Simulation summary

HSE06 run on Al1 N1, substitutional Fe impurity at the Al site (Fe_{Al}), charge -1, spin 2, about Cs symmetry, nucleus: Fe with 4 N at 2.02 to 2.08 Å, part of the defect and with the most spin (remark: transition-metal guests' couplings missed their lab check; the orbital term is left out, and may be large) finished: principal ⁵⁷Fe hyperfine value (smallest in size) = -2.62 MHz, principal ⁵⁷Fe hyperfine value (middle in size) = -19.8 MHz, principal ⁵⁷Fe hyperfine value (largest in size) = -19.9 MHz, core-polarization part of the isotropic ⁵⁷Fe hyperfine coupling = -29.3 MHz
HSE06 run on Ga1 N1, defect pair of a substitutional In impurity at the Ga site and a substitutional Fe impurity at the Ga site (In_{Ga}–Fe_{Ga}), charge +1, spin 2, about Cs symmetry, nucleus: Fe with 4 N at 1.89 to 1.94 Å, part of the defect and with the most spin (remark: transition-metal guests' couplings missed their lab check; the orbital term is left out, and may be large) finished: principal ⁵⁷Fe hyperfine value (smallest in size) = -12.7 MHz, principal ⁵⁷Fe hyperfine value (middle in size) = -14.9 MHz, principal ⁵⁷Fe hyperfine value (largest in size) = -15.3 MHz, core-polarization part of the isotropic ⁵⁷Fe hyperfine coupling = -31.1 MHz